{"compound": "monoclinic HfO2", "space_group": "P21/c", "system": "Lu on Hf's site next to S on O's site, charge 0, spin 1/2, on the O site with 3 Hf at a mean 2.08 Å, about C1 symmetry, nucleus: Lu with 6 O at 2.14 to 2.31 Å and 1 S at 2.89 Å, part of the defect, 2.89 Å from the atom with the most spin", "method": "DFT-HSE06", "remark": "this charge is never the stable one; the isotropic part lacks core polarization", "principal hyperfine value of Lu-175, smallest in magnitude [MHz]": 9.29, "principal ¹⁷⁵Lu hyperfine value (middle in size) [MHz]": 9.87, "principal ¹⁷⁵Lu hyperfine value (largest in size) [MHz]": 35.6}